Computed values

The reaction O-SiH2(OH)* + H2O → O-SiH(OH)2* + H2 (co-reactant's ligand exchange; following O-H* + SiH2(NEt2)2 → O-SiH2(NEt2)* + HNEt2 and then O-SiH2(NEt2)* + H2O → O-SiH2(OH)* + HNEt2; the grafted Si is bonded to one O of the surface) on α-cristobalite SiO₂(101) with a single-silanol density of 4.9 nm⁻² (1.63 nm² supercell) was studied in HSE06-D3(BJ)//r2SCAN+rVV10 with a ωB97M-V cluster correction (remark: r2SCAN+rVV10 missed its lab check on barriers; a higher saddle may lie on the way), where its reaction barrier with respect to the adsorbed initial state equals 1.71 eV, its E(TS) − E(separated reactants) equals 0.95 eV and its reverse barrier from the adsorbed products equals 2.24 eV. Within r2SCAN+rVV10 on rev-vdW-DF2 geometries, an ordered monolayer of the carboxylic acid C7H6O2 (R-COOH → RCOO* + H*, R = phenyl, H* on a surface anion) on bare hex-La₂O₃(0001) (remark: this kind of calculation missed its lab check; at one density or more, includes a rearrangement of the surface) is found to have a coverage Γ of lowest E per molecule (tested at 2.99, 3.74 and 4.99) of 4.99 molecules/nm². Within optB88-vdW on rev-vdW-DF2 geometries, an ordered monolayer of the thiol C12H26S (R-SH → RS* + ½ H2, R = dodecyl) on pristine RuAl(110) (coverage 5.32 molecules nm⁻², 2 per surface cell) (remark: not checked against measurements; r2SCAN+rVV10's magnetism here may be an artefact; noisy by about 0.05 eV) is found to have a bare-substrate work function of 4.91 eV. The point defect Sb_P in Ga₃AlP₄ in P-43m, #215 (chemically ordered alloy) was studied in r2SCAN meta-GGA, where its Bader charge of the Sb atom in charge state 0 equals -0.81 e. The band of the symmetric C-H stretch of CH3 bonded to Si (one mode per cell) at the reacting site after the step SiH3CH3(g) → SiH2CH3* + H* (at the two atoms of one dimer (bare Si and bare Si)) on clean Si₀.₂₅Ge₀.₇₅(001)-(2×1) surface (cell area 2.5 nm²) was studied in r2SCAN+rVV10 (remark: the product may have lower forms), where its harmonic frequency equals 3013 cm⁻¹, its band position with Morse anharmonic correction equals 2885 cm⁻¹ and its harmonic vibrational frequency upon H-to-D isotopic substitution equals 2163 cm⁻¹. Within binary-encounter-Bethe (BEB) theory on G0W0 levels//ωB97X-D3(BJ), gaseous HfCpF3 (name: (cyclopentadienyl)trifluorohafnium) (remark: not checked against measurements) is found to have a total electron impact ionisation cross-section at 10 eV of 0.00608 Å², a total electron impact ionisation cross-section at 12 eV of 0.519 Å², a total electron impact ionisation cross-section at 15 eV of 1.47 Å², a total electron impact ionisation cross-section at 20 eV of 4.97 Å², a total electron impact ionisation cross-section at 30 eV of 10.6 Å² and a total electron impact ionisation cross-section at 50 eV of 15.9 Å². The point defect Er_Be in wurtzite BeO was studied in DD-RSH-CAM (remark: an unsure finite-size correction; the host's gap may be too wide; this method missed its lab check; 4f levels left out), where its (-5/-3) thermodynamic transition level above the valence band edge equals 10.86 eV and its (-5/-3) thermodynamic transition level below the conduction band edge equals 0.80 eV. Within PBEsol ΔSCF on r2SCAN+rVV10 geometries, a Sn atom (in C2H7OSn; bonded to O and 2 C, and to O of the surface) of the adsorbed product of the step O-SnMe3* + H2O → O-SnMe2(OH)* + CH4 (earlier: SnMe4 binds at O-H and loses Me as CH4) on ZnO(0001) (wurtzite, hydroxylated, 5.6 bridging OH/nm²) (surface concentration Γ = 0.92 nm⁻²) (remark: its lab check passed, but had no case like this; the slab has an unscreened polarization field; the slab's own field lowers the top's lines by roughly 0.2 eV against the substrate's; its calibration, in a metal, may not carry over; the product may have lower forms) is found to have a Sn 3d5/2 core ionization energy (relative to the vacuum level of the surface with no adsorbate, calibrated using one experimental peak) of 489.80 eV. Within HSE06 on r2SCAN geometries, an O atom (bonded to 3 In and 1 Ga at 1.89 to 2.36 Å) in amorphous indium gallium oxide with an atomic In:Ga ratio of 3:1 (pristine structure from quench run 8) (remark: such values missed their lab check; a learned potential made the glass) is found to have a C_Q(¹⁷O) of -2.16 MHz. Within HSE06 on r2SCAN geometries, an O atom (bonded to 2 In and 2 Zn; 3.35 Å from the defect) at an O vacancy holding one H (charge -1; as H on metal; the missing O was bonded to 1 In and 2 Zn; nearest metals Zn at 1.7 Å, Zn at 1.9 Å, In at 2.1 Å, Zn at 3.3 Å and Zn at 3.5 Å) in amorphous indium zinc oxide with an atomic In:Zn ratio of 1:1 (remark: such values missed their lab check; a learned potential made the glass; it may ionize in a larger cell; metals trap two of the electrons, and in HSE06 such forms are almost never as stable as charge +1) is found to have a C_Q(¹⁷O) of -2.68 MHz. Within ωB97M-V/SMD//B3LYP-D4, HF₂⁻-induced rupture of the Si–Si bond in the model silicon cluster SiH₃-SiH₃ in water (1 M etchant, no further explicit water, associative path) (remark: this method missed its lab check; B3LYP-D4 and ωB97M-V disagree, so the saddle may be misplaced; with so few waters the barrier may be far off) is found to have a gas-phase electronic contribution to ΔG‡ at 25 °C of -64.3 kJ/mol, a continuum solvation term of the activation Gibbs energy ΔG‡ at 25 °C of 100.2 kJ/mol, a ΔZPE‡ at 25 °C of 4.0 kJ/mol, a thermal enthalpy contribution to the Gibbs free energy of activation at 25 °C of 3.2 kJ/mol and a −TΔ‡S (25 °C) of 27.8 kJ/mol. Within DFT (PBEsol), PdSi in Pnma (MnP-type structure, axes b < a < c, in tension along [010], other stresses relaxed) (remark: past the first instability in r2SCAN) is found to have a true stress σ at a tensile strain of 15% of 12.8 GPa, a true stress σ at a tensile strain of 17.5% of 13.3 GPa and a true stress σ at a tensile strain of 20% of 12.9 GPa. Within r2SCAN+rVV10//rev-vdW-DF2, the reaction ZrBr₄(a) + H(a) → ZrBr₃(a) + HBr(a) on Al-terminated (110) D0₂₃-ZrAl₃ (remark: the same calculation in rev-vdW-DF2 missed its lab check; the path's real top is probably higher; only an estimate, as no saddle converged) is found to have a transition-state energy relative to the separately adsorbed reactants of 2.47 eV. Cl migration toward the Si/Ti-terminated (0001) face of Ti₅Si₃ from just beneath it (2.1 Cl atoms/nm², from the most stable subsurface site within 2.15 Å of the surface to the most stable surface site) was studied in r2SCAN+rVV10 on rescaled rev-vdW-DF2 geometries (remark: not checked against measurements; the slab may have a lower magnetic state; run without spin, though it may be magnetic), where its energy barrier for the entire pathway, neglecting zero-point vibrational energy equals 1.93 eV. An O atom (neighbours Zn at 1.84 Å (which has 3 O), Zn at 1.96 Å (4 O), Zn at 1.99 Å (3 O), Zn at 2.03 Å (4 O); 1.88 Å from the defect) at an O vacancy (charge 0; the missing O was bonded to 1 In and 4 Zn; nearest metals Zn at 1.7 Å, Zn at 1.7 Å, In at 2.3 Å, Zn at 2.3 Å and Zn at 2.4 Å) in amorphous indium zinc oxide with an atomic In:Zn ratio of 1:5 (broadening of 1 eV, energy axis shifted so the ZnO peak matches experiment) was studied in r2SCAN with a full core hole (remark: such values missed their lab check; a learned potential made the glass; it may ionize in a larger cell), where its leading-edge position of the O K-edge XAS at σ_abs = 0.25 Mb equals 531.37 eV, its E_centroid (O K-edge XAS, 528–548 eV) equals 538.92 eV, its position of the 1st of 3 absorption peaks at the O K edge equals 532.4 eV, its absorption peak position E_peak at the O K edge (peak 2 of 3) equals 537.4 eV and its O K-edge absorption peak energy (3rd of 3 peaks) equals 541.5 eV. The reaction Si-N + H2 → Si-H + H-N of one molecule with one Si-N bond in a-Hf₂Si₂O₅N₂ (one bond picked for low TS energy, r = 1.71 Å, attacked Si coordination: 2 O + 2 N, leaving N coordination: 1 Si + 3 Hf (84°, 123°, 134° to the bond)) was studied in r2SCAN+rVV10 (remark: a learned potential made the glass; other bonds change too; rough, as the saddle's unstable mode wasn't resolved; the attacked bond doesn't fully break; a higher saddle may lie on the way), where its ZPE of the transition state minus that of the free gas and the empty glass equals 0.18 eV. Within r2SCAN ΔSCF on HSE06 geometries, a Ga atom (bonded to 3 N at 1.99 to 2.12 Å and 1 Al at 2.76 Å; 1.8 Å from the defect's centre; 3.3 Å into the Al0.25Ga0.75N from the interface at the Ga face (0001) of Al0.25Ga0.75N) at an N vacancy (charge -1; 4.0 Å into the Al0.25Ga0.75N from the interface at the Ga face (0001) of Al0.25Ga0.75N) in a stack of Al₂O₃ on (0001) Al₀.₂₅Ga₀.₇₅N (remark: atoms' shifts narrowly missed their lab check; one small model of the interface; the glass has partly ordered) is found to have a Ga 2p CLS vs. the mean BE in the defect-free Al₀.₂₅Ga₀.₇₅N interior of -1.02 eV. Within ωB97M-V/SMD//B3LYP-D4, the reaction Si(OH)₃-OGa(OH)₂(H₂O) + H₃PO₄ (aqueous Si–O cleavage, Ga silicate cluster model) (3 extra explicit H2O, [etchant] = 1 M, associative pathway) (remark: this method missed its lab check; includes the metal's uptake of water; the metal may hold too few waters; forms with a further bridge, which can be much lower, were left out) is found to have a G(TS1) − G(separated reactants) for Si–O formation at 25 °C of 37.0 kJ/mol and a Gibbs free energy change for forming the intermediate adduct from the separated reactants at 25 °C of 21.9 kJ/mol. Within r2SCAN meta-GGA, Lu₂Ni₂Al in Immm, #71 is found to have an a-axis lattice constant of 4.1081 Å, a unit-cell edge length b of 5.2739 Å and a length of lattice vector c of 8.0683 Å. Within LAK with a full core hole on r2SCAN geometries, an O atom (of a hydroxyl; neighbours Zn at 2.00 Å (which has 4 O), Zn at 2.11 Å (4 O), Zn at 2.14 Å (4 O); H at 0.972 Å; 0.97 Å from the defect) at interstitial H (charge +1; as a hydroxyl; nearest metals Zn at 2.4 Å, Zn at 2.5 Å, Zn at 2.5 Å, Zn at 2.6 Å and Zn at 2.6 Å) in amorphous Ga-Zn oxide (Ga:Zn = 1:5) (1 eV broadening, energy scale calibrated to ZnO's measured peak) (remark: not checked against measurements; a learned potential made the glass) is found to have an O K-edge XAS peak cross-section (1st of 4 peaks) of 1.07 Mb, an O K-edge XAS peak cross-section (peak 2 of 4) of 1.00 Mb, an oxygen K-edge X-ray absorption cross section at peak 3 of 4 of 1.24 Mb and an O K-edge XAS peak cross-section (peak 4 of 4) of 0.38 Mb. Platinum diffusion by exchange with a vacancy in AuAl₂ in Fm-3m, #225 (starting from an Pt_Al–V_Al pair, whose minimum-energy arrangement puts Pt on the Au sublattice) was studied in RPBE on r2SCAN geometries (remark: not checked against measurements; activation energies built on it missed their lab check), where its migration barrier in all three dimensions equals 1.37 eV and its highest saddle-point energy for solute jumps, relative to the most stable solute–vacancy pair equals 1.37 eV. A Ga atom (bonded to 4 O; 3.42 Å from the defect) at an O vacancy holding two H (charge +2; as one H on metal and a hydroxyl; the missing O was bonded to 2 Ga and 2 Zn; nearest metals Zn at 1.5 Å, Ga at 1.9 Å, Zn at 2.2 Å, Ga at 2.3 Å and Ga at 3.3 Å) in a-In–Ga–Zn–O with cation ratio In:Ga:Zn = 1:3:2 was studied in r2SCAN meta-GGA (remark: not checked against measurements; a learned potential made the glass; without the cell's charged background, about 0.2 eV higher per unit of positive charge; with the core hole its sign may differ), where its Ga 1s binding energy shift without final-state effects, relative to the Ga average in the defect-free film equals 0.15 eV and its Ga 1s binding energy shift without final-state effects, relative to the same atom in the absence of the defect equals 0.04 eV. Within HSE06 ΔSCF on r2SCAN geometries, an O atom (neighbours Ga at 1.87 Å (which has 4 O), Ga at 2.00 Å (5 O), In at 2.11 Å (4 O), In at 2.56 Å (5 O)) in amorphous indium gallium oxide with an atomic In:Ga ratio of 1:1 (pristine structure from quench run 5) (remark: not checked against measurements; a learned potential made the glass) is found to have an O 1s XPS binding energy shift vs. the mean over O atoms in the defect-free film of 0.50 eV. the reaction Ru(cyclo[C(C(CH3)2)CHCHC(CH3)CHCH])(tmm)* → Ru(tmm)* + cyclo[C(C(CH3)2)CHCHC(CH3)CHCH]* on Ru(0001) (tmm: trimethylenemethane) was studied in harmonic transition-state theory on r2SCAN+rVV10//rev-vdW-DF2 (remark: the same calculation in rev-vdW-DF2 missed its lab check on barriers; an adsorbate's ring lies on the surface, and has nearly left its metal), where its log10 k_fwd (s⁻¹) at 200 °C equals 3.7, its log10 k_fwd (s⁻¹) at 300 °C equals 5.1 and its log10 k_fwd (s⁻¹) at 400 °C equals 6.2.